1. SiH adsorbed on Ru(0001) precovered with 11.8 F per nm², 1.02 nm² cell: rev-vdW-DF2 (remark: an adsorbed state may be short-lived) sum of net atomic Bader charges over the adsorbate 0.94 e, Δφ on adsorption -0.33 eV, largest harmonic frequency of the adsorbed species 2177 cm⁻¹
2. gas-phase electron–WF$_{2}$Cl collision process yielding the WF$_{2}$⁺ fragment ion, a neutral Cl atom and 2 free electrons: B2GP-PLYP-D3(BJ)//ωB97X-D3(BJ) (remark: not checked against measurements) reaction threshold energy from thermochemistry at 0 K 12.50 eV
3. m-HfO$_{2}$, beryllium dopant on a hafnium site, total magnetic moment 1 μB for q = -1 and 0 μB for q = -2: HISS (remark: it has rearranged away from the named sites; one charge is never the lowest (negative U); the host also self-traps holes; from an extrapolated curve; such barriers missed their lab check, and real ones can be far lower) hole capture barrier E$_{b}$ (classical, CCD, initial charge state q = -2) 0.00 eV
4. dipolar dissociation (DD) channel e⁻ + Ti(NH$_{2}$)$_{2}$ → [NH$_{2}$]⁻ + [Ti(NH$_{2}$)]⁺ + e⁻ (gas phase): PBE0-D3(BJ)//ωB97X-D3(BJ) (remark: not checked against measurements) reaction threshold energy from thermochemistry at 0 K 9.69 eV
5. single gas-phase pair of neutral C and Fe atoms, lowest-energy spin-unrestricted solution found: scalar-relativistic LDA (remark: unlike r2SCAN's) excess of α over β electrons at an interatomic distance of 0.2 Å 0.00, excess of α over β electrons at an interatomic distance of 0.45 Å 0.00, excess of α over β electrons at an interatomic distance of 0.5 Å 0.00, excess of α over β electrons at an interatomic distance of 0.9 Å 0.00, excess of α over β electrons at an interatomic distance of 1 Å 0.00
6. reaction CBr$_{3}$I(g) + e⁻ → CBr$_{3}$(g) + I⁻(g): B2GP-PLYP-D3(BJ)//ωB97X-D3(BJ) (remark: not checked against measurements) reaction threshold energy from thermochemistry at 0 K -1.23 eV
7. gas-phase reaction ZrEtCl3 → ZrCl3 + Et: ωB97M-V//PBE0-D3(BJ) (remark: not checked against measurements) ΔH$_{diss}$(298 K) of the bond 272.7 kJ/mol, reaction Gibbs energy, Δ$_{r}$G, at T = 298 K and p = 1 bar 222 kJ/mol, reaction Gibbs energy, Δ$_{r}$G, at T = 500 K and p = 1 bar 186 kJ/mol, reaction Gibbs energy, Δ$_{r}$G, at T = 700 K and p = 1 bar 151 kJ/mol
8. PtAl [P213], free-standing 0.55 nm diameter [100] nanowire, 8 atoms per repeat, as Al4Pt4: r²SCAN broken-bond fraction of the ideal bulk-truncated structure (bulk bonds ≤ 3.12 Å) 48 %, proportion of under-coordinated atoms in the unrelaxed, as-cut geometry 100 %
9. Si-N bond breaking by acid hydrolysis (H3O⁺ in water, Si3N4 cluster model Si(NH2)3-NHSi(OH)3), explicit solvation by 3 further H2O, 1 mol dm⁻³ etchant, by an associative mechanism: r2SCAN-D4/SMD//B3LYP-D4 (remark: this method missed its lab check; the change with temperature is unreliable; probably overstates the barrier, as another protonated group would leave first; ωB97M-V's Si-N barriers are far below those from measured etch rates) log10 of the Eyring rate constant per bond (s⁻¹) at 80 °C and 1 M etchant 4.7, log10 of the Eyring rate constant per bond (s⁻¹) at 160 °C and 1 M etchant 6.1
10. gaseous SnHCl3, name: trichlorohydridotin: ωB97M-V//ωB97X-D3(BJ) Cl 3p contribution to the orbital occupied by the extra electron at the optimized anion geometry 42 %, Sn 5s contribution to the orbital occupied by the extra electron at the optimized anion geometry 30 %, Sn 5p contribution to the orbital occupied by the extra electron at the optimized anion geometry 21 %, root-mean-square (RMS) radius of the orbital occupied by the extra electron in the geometry-optimized anion 2.3 Å
11. wurtzite Al0.67Sc0.33N with La on 16.7% of the cation sites, (0001) film at +3% biaxial strain, one quasi-random Al24Sc16La8N48 cell: r2SCAN+rVV10 (Z*$_{11}$ + Z*$_{22}$)/2 of N, mean, with axis 3 along c -3.00 e, average Born effective charge of N, ∥ c -3.18 e
12. Br$_{2}$ on unpassivated, bare Cu(111), coverage 1.14 per nm², reacted: split into 2 × Br (on Cu), 1 Br-Br bond opened: r2SCAN+rVV10 net Bader charge on the adsorbate's original atoms -0.89 e, ΔΦ 0.03 eV
13. O vacancy in amorphous In–Ga–O with a cation ratio In:Ga of 1:1, realization no. 4 of the 180-atom cell: HSE06 (relaxed in HSE06) + transition-state theory with r2SCAN prefactors (remark: a learned potential made the glass; not checked against measurements; corrected for the glass's own relaxation) log10 of the defect diffusivity in cm²/s, charge +2, 100 °C -22.3, log10 of the defect diffusivity in cm²/s, charge +2, 200 °C -17.8, log10 of the defect diffusivity in cm²/s, charge +2, 300 °C -14.9, log10 of the defect diffusivity in cm²/s, charge +2, 400 °C -12.9
14. amorphous InGaZnO$_{4}$ (a-InGaZnO$_{4}$), O atom (bonded to 2 Ga and 1 Zn at 1.84 to 1.92 Å), sample 4, generated by quenching, no defect introduced: HSE06 on r2SCAN geometries (remark: such values missed their lab check; a learned potential made the glass) ¹⁷O QCC (C_Q) 4.79 MHz
15. low quartz (SiO$_{2}$), bromine dopant on an oxygen site, total magnetic moment 0 μB for q = +1 and 1 μB for q = 0: r²SCAN generalized coordinate change ΔQ, charge states +1/0 5.39 amu^½ Å, ΔR$_{max}$ between charge states +1 and 0 0.90 Å
16. oxidation of the Si-Si bond in the silicon cluster model Si(SiH$_{3}$)$_{2}$(OH)-SiH$_{3}$ by HOCl in aqueous solution, oxidation by a one-step mechanism, 1 mol dm⁻³ etchant, 3 explicit water molecules added: PBE0-D3(BJ)/SMD//B3LYP-D4 (remark: this method missed its lab check; the change with temperature is unreliable) log10 of the Eyring rate constant per bond (s⁻¹) at 80 °C and 1 M etchant 1.4
17. wurtzite ZnO containing 8.33 at.% calcium relative to total cations, (0001) film, equibiaxial strain -3%, one SQS realization, cell contents Zn$_{44}$Ca$_{4}$O$_{48}$: r2SCAN+rVV10 (Z*$_{11}$ + Z*$_{22}$)/2 of Zn, mean, with axis 3 along c 2.03 e, average Born effective charge of Zn, ∥ c 2.15 e, (Z*$_{11}$ + Z*$_{22}$)/2 of Ca, mean, with axis 3 along c 2.32 e, average Born effective charge of Ca, ∥ c 2.33 e, (Z*$_{11}$ + Z*$_{22}$)/2 of O, mean, with axis 3 along c -2.05 e, average Born effective charge of O, ∥ c -2.17 e
18. HCO(ads) → CO(ads) + H(ads) on Si-terminated NiSi$_{2}$(111): RPBE//rev-vdW-DF2 (remark: not checked against measurements) reaction energy at infinite separation of the adsorbed species 0.24 eV
19. pristine Si(100) in the p(2×2) asymmetric-dimer structure, band of the rock of CH3 bonded to N (mixed with the antisymmetric deformation of CH3 bonded to N; the highest in wavenumber of 3 such; one mode per cell) at the reacting site after the step SiMe3(NMe2) → SiMe3* + NMe2*, lateral cell size 1.2 nm²: GGA-PBEsol (remark: not checked against measurements; the product may have lower forms; rough, from few k-points) absolute IR intensity A per cell (E ∥ surface, both directions summed) 100 km/mol
20. non-crystalline Al$_{2}$O$_{3}$ with 7.2 surface OH groups per square nanometer, reaction O-H* + MoO2Cl2 → O-MoO2Cl* + HCl at a full inhibitor layer of acetylacetone (enol) (bound by Hacac + OH* → C5H7O2* + H2O; 3.6 per nm²), less one molecule per cell,, lateral cell area: 1.11 nm²: rev-vdW-DF2//r2SCAN+rVV10 (remark: not checked against measurements; one patch of a glass that a learned potential made; the slab has a lower form; the top may be a constrained point on the way into the layer) E$_{TS}$ relative to the separated reactants 0.01 eV
21. the gas-phase reaction SnH3Br → SnH2Br + H: a collision-limit estimate on CCSD(T)//PBE0-D3(BJ) (remark: not checked against measurements) log10(k∞,max/s⁻¹) at 200 °C -17.3, log10(k∞,max/s⁻¹) at 300 °C -11.3, log10(k∞,max/s⁻¹) at 400 °C -7.0
22. NO on Al/Sc-terminated Al$_{3}$Sc(111): detailed balance with unit sticking on optB88-vdW//rev-vdW-DF2 (remark: the same calculation in rev-vdW-DF2 missed its lab check on binding energies) log10 of the rate constant for desorption in s⁻¹ at 200 °C -17.8, log10 of the rate constant for desorption in s⁻¹ at 300 °C -11.7, log10 of the rate constant for desorption in s⁻¹ at 400 °C -7.5
23. β-Si$_{3}$N$_{4}$, scandium dopant on a silicon site, total magnetic moment 1 μB for q = 0 and 0 μB for q = -1: r²SCAN (remark: this method missed its lab check) acceptor level (−1/0) above E$_{v}$ 0.16 eV, acceptor level (−1/0) below E$_{c}$ 4.83 eV
24. amorphous oxide with a metal composition of In:Ga:Zn = 4:2:3, H atom (of a hydroxyl; nearest O at 0.979 and 1.86 Å; its O has Ga at 1.95 Å (which has 4 O), Zn at 2.02 Å (4 O), Zn at 2.25 Å (5 O)) at interstitial H (charge -1; as a hydroxyl; nearest metals Ga at 2.3 Å, Zn at 2.5 Å, Zn at 2.5 Å, Zn at 2.5 Å and Ga at 2.6 Å): LAK on r2SCAN geometries (remark: such values missed their lab check, which had only other elements; a learned potential made the glass; it may ionize in a larger cell; metals trap two of the electrons, and in HSE06 such forms are almost never as stable as charge +1) electric quadrupole coupling constant C_Q of the ²H nucleus 0.250 MHz, quadrupolar asymmetry parameter η$_{Q}$ 0.03
25. TS1 for Si–N cleavage by HF in the SiCN cluster model Si(OH)$_{3}$-N(CH$_{3}$)$_{2}$ in aqueous solution, 3 further explicit waters, etchant at 1 mol/L, associative path; at this point: Si-F forms: ωB97M-V/SMD//B3LYP-D4 Si–N(leaving group) Wiberg bond index 0.49, IAO partial charge of the central Si 1.87 e, IAO-derived partial atomic charge on the N being displaced -0.49 e, WBI of the forming Si–F bond 0.18
26. Li2 Sr3 [P4$_{2}$/mnm, tetragonal], DFT-r2SCAN optimised crystal structure: LAK + Boltzmann transport with a constant mean free path (remark: the same calculation in r2SCAN missed its lab check; the structure isn't fully relaxed; the mean Hall coefficient's sign depends on the scattering that is assumed) 295 K ordinary Hall coeff. (low field, B along a, − for electrons, + for holes) 9.22 ×10⁻¹⁰ m³/C, ordinary part of the weak-field Hall coefficient at 295 K for H//c (R$_{H}$ < 0 if electron-like) -11.7 ×10⁻¹⁰ m³/C, directionally averaged low-field Hall coefficient R$_{0}$ at T = 295 K 2.24 ×10⁻¹⁰ m³/C
27. monoclinic (P21/c) HfO2 with Ca on 3.12% of the cation sites and compensating vacancies on 1.56% of the O sites, stress-free, one quasi-random Hf31CaO63 cell: GGA-PBEsol (remark: not checked against measurements) energy relative to the polar orthorhombic Pca2_1 phase -54.5 meV per formula unit
28. pristine W(110), F atom (bonded to 2 W of the surface; one of 2 alike) of reacted F2 (split into 2 × F (on W)), θ = 0.88 nm⁻²: r2SCAN on r2SCAN+rVV10 geometries (remark: other products may be lower) Bader atomic charge q(F) in the electronic ground state -0.72 e, F Bader charge (core-hole state, incl. hole charge) -0.06 e, change in adsorbate Bader electron population from the ground state to the core-hole state (overestimates electron transfer) 0.36
29. NH$_{2}$* dissociation to NH* + H* over the hexagonal MoSi$_{2}$(10$\bar{1}$1) surface with Si termination: rev-vdW-DF2 (remark: not checked against measurements) reaction energy at infinite separation of the adsorbed species 0.14 eV
30. gas-phase dissociation AcOMe⁻ (in loosely held pieces) → OAc⁻ + CH3, parent molecule: methyl acetate: ωB97M-V//ωB97X-D3(BJ) (remark: not checked against measurements; the ion is at best metastable) fragmentation energy at 0 K 0.18 eV
31. Ca2Pd2Cd [Immm], r2SCAN structure, axes a < b < c: r2SCAN+SOC areal ballistic conductance for transport normal to the (111) plane 0.576 ×10¹⁵ S/m²
32. elementary step Al(CH$_{3}$)$_{2}$ClF* → Al(CH$_{3}$)ClF* + CH$_{3}$* on Al-terminated γ-phase TiAl(110): harmonic transition-state theory on optB88-vdW//rev-vdW-DF2 (remark: the same calculation in rev-vdW-DF2 missed its lab check on barriers) base-10 logarithm of the forward reaction rate constant in s⁻¹ at 200 °C 2.4, base-10 logarithm of the forward reaction rate constant in s⁻¹ at 300 °C 4.0, base-10 logarithm of the forward reaction rate constant in s⁻¹ at 400 °C 5.1, log10 of the site-normalized backward rate constant in s⁻¹ at unit coverages, 300 °C 4.5